Computed values

N12 gives AuLu3O6 in P-1 a lowest zone-center optical phonon frequency (negative if imaginary) of 90.44 cm^-1.
HSE06 hybrid DFT gives MnBa2TeO6 in Fm-3m (under biaxial strain of -0.75% in the (001) plane) (remark: not the ground state; without LO-TO splitting) an ω_max(Γ) of 721 cm^-1.
GGA-PBEsol predicts that Sn2Ir4Cu3 in P-3m1 has an elastic stiffness c33 of 309.1 GPa, an elastic stiffness c44 of 39.07 GPa, a Poisson's ratio (Hill) of 0.417, a longitudinal sound velocity v_l (polycrystalline) of 4.247 km/s, a transverse elastic wave velocity in the polycrystal of 1.604 km/s and an elastic-constant Debye temperature T_D of 222.2 K.
DFT-LDA gives AlPdRuMn in F-43m (cell parameters taken from MnRuNiAl) a density of electronic states g(E) within roughly 0.2 eV on either side of the Fermi level of 0.596 states/eV per atom, a Fermi-surface average of v_F of 1.888 10⁵ m/s, a spin polarization near the Fermi level of 67.19 % and a maximum spin magnetic moment on a single atom of 3.232 Bohr magnetons.
PET-OMat-S (machine-learned potential) gives half-Heusler HfPtPb in F-43m a K_0 of 123 GPa.
DFT-LDA gives CrCu2S4 in P-42m (under biaxial strain of +2% in the (001) plane, other dimensions fixed) (remark: without LO-TO splitting) an ω_max(Γ) of 488 cm^-1.
GGA-PBEsol gives Sc3SiC in Pm-3m a bulk resistivity at room temperature of 27 μΩ·cm.
HSE06 hybrid DFT gives ditungsten nitride in P6_3/mmc (under biaxial strain of -0.8% in the (0001) plane) a theoretical band gap E_g of 0.0 eV.
r2SCAN meta-GGA predicts that AlZrY in P4/nmm has a ρλ along the c-axis of 20.34 10⁻¹⁶ Ω m².
SOGGA11 predicts that Ta3CN2 in Cm has a density of electronic states g(E) within roughly 0.2 eV on either side of the Fermi level of 0.466 states/eV per atom.
GGA-PBEsol gives Rb2NaRhH6 in P-3m1 an electron effective mass m* of 0.97 m_e.
HSE06 hybrid DFT predicts that Ta2NbIr in Fm-3m has a density of electronic states g(E) within roughly 0.2 eV on either side of the Fermi level of 0.217 states/eV per atom and a Fermi-surface average of v_F of 3.990 10⁵ m/s.
r2SCAN meta-GGA gives ZnNb3 in Pm-3m a ΔH_f of 0.0 eV/atom.
PET-OMat-S (machine-learned potential) gives Na2YInI6 in R3 a volume of 43 Å3/atom.
GGA-PBEsol gives ordered CdSe0.5S0.5 in P3m1 a frequency of the highest optical mode at Γ in the computed cell of 273.4 cm^-1.
PET-MAD-S 1.6 (machine-learned potential) predicts that Rb2SnCl6 in P-3m1 has a ΔH_f of -1.7 eV/atom. Experimentally, Rb2SnCl6 (Fm-3m) has a formation enthalpy of -1529 kJ/mol (single crystal, 298 K).
PBEsol+SOC gives VHf3N4 in Pmmm (remark: doubtful: the run may have ended in a false, metastable or unconverged electronic or spin state) a density of electronic states g(E) within roughly 0.2 eV on either side of the Fermi level of 0.495 states/eV per atom and a maximum spin magnetic moment on a single atom of 0.001 Bohr magnetons.
r2SCAN meta-GGA predicts that ordered HgSi0.25Ge0.75Te in P3m1 (under biaxial strain of -1.5% in the (0001) plane) (remark: doubtful) has an E_strained − E_unstrained of 1.509 meV per atom.
GGA-PBEsol gives Mg2Hg2Zn3Te7 in R3m a K_0 of 43 GPa.
HISS gives Ag2NaNbSe4 in I-42m (on the lattice of K2NaNbSe4) a theoretical band gap E_g of 1.5 eV.
vdW-DF-cx gives ordered Ba0.25Sr0.25Ca0.5AuAg in C2/m (remark: doubtful: it includes the strain energy of another functional's geometry) a ΔH_f of -0.5 eV/atom.
HSE06 hybrid DFT predicts that GeSn2Se2Te in P3m1 has an electron effective mass m* of 0.24 m_e.
GGA-PBEsol predicts that NaCl-type tin selenide (-1.5% strain applied along the [111] axis) has an a-axis lattice constant of 5.932 angstrom, a ρ of 6.291 g/cm³, an avg. NN distance r_NN of 2.966 angstrom, a minimum distance from Se to its nearest neighbors of 2.966 angstrom, a longest Se bond length in the first coordination shell of 2.966 angstrom and a ⟨ε_⊥⟩ of 0.537 %. Measurements on unstrained SnSe (halite, Fm-3m) find a = 6.02 Å (298 K). Measurements on unstrained SnSe (orthorhombic distorted rock salt, Pnma) find a density of 6.18 g/cm³ (300 K).
HSE06 hybrid DFT gives GaLaF6 in R-3 a theoretical band gap E_g of 9.0 eV.
GGA-PBEsol predicts that Ir2As2TeSe in P21 has a ΔH_f of -0.5 eV/atom.
rVV10 predicts that ordered ZrSSe0.5Te0.5 in P3m1 (under biaxial strain of +1.5% in the (0001) plane) has a theoretical band gap E_g of 0.0 eV.
r2SCAN meta-GGA predicts that Mo4Ti in R-3m has a lowest zone-center optical phonon frequency (negative if imaginary) of 205.1 cm^-1.
GGA-PBEsol gives K3Rb3TeS2Se3 in R3 (+1.5% strain applied along the [1-100] axis) a volume of 36 Å3/atom.
HISS gives ordered In0.25Al0.75P0.75As0.25 in Pmm2 (under biaxial strain of +0.75% in the (001) plane) a theoretical band gap E_g of 2.4 eV.
r2SCAN meta-GGA predicts that InAu3Sb2 in I4/mmm (applied [100]–[001] shear of +3.6%) has a density of electronic states g(E) within roughly 0.2 eV on either side of the Fermi level of 0.391 states/eV per atom, an E_strained − E_unstrained of 0.722 meV per atom and a shear stress component of 0.269 GPa.
rVV10 predicts that α-Bi2SeO5 has a lowest zone-center optical phonon frequency (negative if imaginary) of 11.05 cm^-1.
B1WC gives Ag2CdGeS4 in I-42m (on the lattice of Ag2CdSnS4) a theoretical band gap E_g of 1.4 eV. Experiment gives unstrained Ag2CdGeS4 (orthorhombic, Pna2_1, Pna21) a band gap of 2.32 eV.